Formula & System & Method & Remark & Result \\
\hline
gaseous PtI4⁻ & doublet, anion of: platinum tetraiodide & ωB97X-D3(BJ) & - & shortest central atom–ligand distance d(Pt–I) 2.539 Å; longest Pt(center)–I(ligand) distance 2.586 Å; min ∠I-Pt-I 91 deg; widest angle at platinum between two Pt–I bonds 171 deg \\
gaseous PtI4 & - & PBE0-D3(BJ) & a species has a lower, rearranged form & shortest centre–ligand Pt–I bond length 2.517 Å; maximum Pt-I distance between the central atom and its ligands 2.591 Å; intrinsic atomic orbital (IAO) charge of the central Pt atom 0.38 e; Bader charge of the central Pt atom 0.10 e \\